First-principles data

short-circuited Pt/o-Hf0.5Zr0.5O2/Pt heterostructure (polar Pca2_1 phase, all layers (111)-oriented), 6 cation planes thick, ordered alloy, fcc Pt strained to fit the film, abrupt single-domain model, polarization counted from cubic fluorite, with 1/2 O added for each outermost cation at its top interface, polarized away from the top interface, at the interface that the polarization points away from / r2SCAN+rVV10 (remark: not checked against measurements; an electrode reconstructed) / number of contacts per unit area between film O and electrode Pt atoms 15.5 per nm² / smallest interatomic separation between film-side O and electrode-side Pt 2.01 Å / mean interfacial bond length between film O and electrode Pt 2.05 Å / number of contacts per unit area between film Hf and electrode Pt atoms 8.8 per nm² / smallest interatomic separation between film-side Hf and electrode-side Pt 3.36 Å / mean interfacial bond length between film Hf and electrode Pt 3.47 Å